Calculated properties

1. Ga vacancy near the SiO₂/GaN interface, polar faces, 3.3 Å into the GaN from interface 1, the Ga face, (0001), of GaN against SiO2, at a site bonded to 4 N: TASK (remark: one site in one model; not converged with the cell's size; the same calculation in HSE06 missed its lab check) (-1/-2) charge transition level above the VBM of GaN 1.09 eV, (-2/-3) charge transition level above the VBM of GaN 1.65 eV
2. N vacancy with added H near the interface of Si₃N₄ on the polar faces of GaN, 1.2 Å into the amorphous Si3N4 from interface 1, the Ga face, (0001), of GaN against Si3N4: HSE06 (remark: one site in one model; a metastable level; the passivant doesn't stay bonded at the defect; this method missed its lab check) (+2/+1) charge transition level above the VBM of GaN 2.35 eV
3. oxygen vacancy (V_O) in the vicinity of the Al₂SiO₅/GaN(0001) interface, 0.8 Å into the amorphous Al2SiO5 from interface 1, the Ga face, (0001), of GaN against Al2SiO5: HISS (remark: one site in one model; a lower structure may be missing; the same calculation in HSE06 missed its lab check) (+2/+1) charge transition level above the VBM of GaN 2.94 eV
4. H-decorated V_O near the interface between Al₂O₃ and GaN(0001), 1.1 Å into the amorphous Al2O3 from interface 2, the N face, (000-1), of GaN against Al2O3: TASK (remark: one site in one model; a metastable level in HSE06; the passivant doesn't stay bonded at the defect; includes a wider rearrangement of the stack; its depth differs with its charge; the same calculation in HSE06 missed its lab check) (0/-1) charge transition level above the VBM of GaN 2.58 eV